First-principles data

ThCr2Si2-type RbCo2Se2(101) surface in No. 139, 11.0 Å slab / HSE03 / ionization potential: 4.52 eV
CsRb4F5(010) surface in No. 12, 8.0 Å slab / r2SCAN+D3(BJ)-ATM / ionization potential: 5.60 eV
CsCNSe in Pnma, (010) surface, 9.5 Å film / WC / ionization potential: 4.99 eV
Sr4O3F2(001) surface in No. 12, 15.3 Å slab / PBEsol+D3 / ionization potential: 4.51 eV
MgCd4S3Se2(11-20) surface in No. 160, 4.2 Å slab / HSE / ionization potential: 6.55 eV
Hf4PtS10 in C2/m, sheet, 1 layer / r2SCAN+rVV10 / ionization potential: 6.58 eV
CdO, (110) slab, ca. 11 Å thick / MS0 / ionization potential: 4.77 eV
PdSeICl in No. 2, nanosheet, layer count 1 / rev-vdW-DF2 / ionization potential: 6.02 eV
Cu2ZnI4(101) surface in No. 121, 10.6 Å slab / sX-LDA / ionization potential: 6.71 eV
Cd4HgSeTe4(010) surface in No. 8, 9.1 Å slab / HSE / ionization potential: 5.77 eV
GaAl2B2N5(010) surface in No. 44, 21.4 Å slab / HSE / ionization potential: 4.77 eV
HgZn2Te3(010) surface in No. 9, 13.2 Å slab / r²SCAN / ionization potential: 5.30 eV
monoclinic HfO2(100) surface in No. 14, 5.0 Å slab / mBEEF / ionization potential: 7.83 eV
Al2GeTe(110) surface in No. 122, 19.0 Å slab / PBEsol+D3 / ionization potential: 4.82 eV
NaLaTiO4 in P4/nmm, (100) surface, 9.4 Å film / AM05 / ionization potential: 4.57 eV
Li2SnF6 in P42/mnm, (001) surface, 13.8 Å film / MS-PBEl / ionization potential: 8.79 eV
RhPoBr in No. 12, nanosheet, thickness of 2 layers / optB88-vdW / ionization potential: 5.03 eV
Li6UO6 in R-3m, (10-11) surface, 10.3 Å film / HSE / ionization potential: 5.72 eV
Zn2STe in R3m, (11-20) surface, 6.1 Å film / r²SCAN / ionization potential: 5.76 eV
Cd2HgS2Te(100) surface in No. 119, 8.6 Å slab / DFT-LDA / ionization potential: 5.56 eV
Hf4ZrSe10 in C2/m, sheet, 2 layers / HSE06+D3 / ionization potential: 6.09 eV
InAlSe2 in R3m, (11-20) surface, 5.6 Å film / HISS / ionization potential: 5.53 eV
GaAl2N3 in P31m, (10-10) surface, 4.7 Å film / sX-LDA / ionization potential: 6.08 eV
KGeNO(100) surface in No. 29, 8.6 Å slab / r²SCAN / ionization potential: 4.87 eV